First-principles data

Q: What does PBE+D3(BJ) give for BiNa$_3$Se$_3$ (space group P2$_1$3) (under 1 GPa pressure)?
A: The mean electron effective mass is 0.85 m_e.

Task: estimate the mBJ result for Al$_4$P$_3$As (space group P-4m2) ((001) in-plane biaxial strain of +0.75%) (remark: doubtful).
Answer: mean electron effective mass 0.35 m_e

In the lab, unstrained BaTiO3 (phase not stated) shows an electron mass of 10 m_e (smallest effective mass, slightly oxygen-deficient).
Task: estimate the TPSS result for cubic perovskite barium titanate (uniaxially strained by -2.4% along [110]) (remark: doubtful: the result may have an error that comes from the set-up or the analysis).
Answer: mean electron effective mass 0.58 m_e

Task: estimate the LDA result for ZnHgMg$_2$Te$_4$ (space group R3m).
Answer: mean electron effective mass 0.08 m_e

Q: What does SCAN give for Hf$_3$SSe$_5$ (space group R3) ((0001) in-plane biaxial strain of -1%)?
A: The mean electron effective mass is 0.46 m_e.

Task: estimate the LDA result for elpasolite InKCs$_2$F$_6$ (space group Fm-3m) ([110]–[001] shear strain: +1.5%).
Answer: mean electron effective mass 0.67 m_e

Experiment gives GaSe (phase not stated) an electron mass of 0.5 m_e (in the basal plane, indirect-gap conduction band minimum).
Q: What does PBE+D3(BJ) give for gamma-GaSe (space group R3m)?
A: The mean electron effective mass is 0.11 m_e.

Task: estimate the PBE+D3(BJ) result for GaIn$_3$TeSe$_3$ (space group Pm) ((001) in-plane biaxial strain of -2.25%).
Answer: mean electron effective mass 0.09 m_e

Task: estimate the PBE result for Ga$_2$InYO$_6$ (space group Cm).
Answer: mean electron effective mass 0.27 m_e

Q: What does PBE give for MgCd2S3 (space group P63mc) (+2% biaxial strain in the (10-10) plane, other dimensions held)?
A: The mean electron effective mass is 0.17 m_e.

Task: estimate the vdW-DF-C09 result for Mo$_3$WS$_8$ (space group Imm2) (+1% equibiaxial strain in (010), other strain components zero) (remark: doubtful).
Answer: mean electron effective mass 0.62 m_e

Task: estimate the PBE result for TaYBr$_2$Cl$_6$ (space group P1) (uniaxially strained by +1% along [001]).
Answer: mean electron effective mass 2.21 m_e